With PBEsol, we obtain for β-quartz GeO2 a mass density of 3.526 g/cm3, a mean nearest-neighbour distance of 1.736 Å, a length of lattice vector a of 5.381 Å, a lattice parameter c of 5.896 Å and an average distance from Ge to its 4 nearest neighbors of 1.736 Å. When GeO2 (tetragonal, P42/mnm) is measured, the density is 6.239 g/cm³ (298 K). Calculations on Al4As2PSb (11-20) (#160) (8.1 Å thin film) with PBEsol yield an ionization energy of 5.2 eV. With MACE-MPA-0 (machine-learned potential), we obtain for CaHfSi2 (Amm2) (remark: without LO-TO splitting) a maximum zone-center phonon frequency (no LO-TO splitting) of 348 cm-1. With PBE+D3(BJ), we obtain for the (11-20) surface plane of cadmium zinc sulfide (CdZnS2) (#160) (4.0 Å thin film) a calculated energy band gap of 2.6 eV. With LDA, we obtain for a slab model of the (10-10) surface of gallium nitride (GaN) (about 8 Å thick, with aluminum in place of the outermost gallium) an E_vac − E_CBM of 3.9 eV. With PBE0@PBE, we obtain for 3C-GaP (110) (11.5 Å thin film) a calculated Eg^dir of 3.103 eV. When bulk GaP (zincblende, F-43m) is measured, the smallest direct gap is 2.78 eV (300 K, at zone centre). With PBE+D3(BJ), we obtain for the (010) surface of MgZn3O4 (Cm) (6.5 Å film) an E_vac − E_CBM of 4.1 eV. With PBEsol, we obtain for substitutional lead on the silver site in silver copper sulfide (AgCuS) (#63) (site fraction 1/8) a length of lattice vector a of 3.888 Å, a lattice parameter b of 6.572 Å, a lattice parameter c of 8.189 Å, a mean dopant–neighbour distance over the 2 closest atoms of 2.914 Å and a change in cell volume per atom of -1.092 %.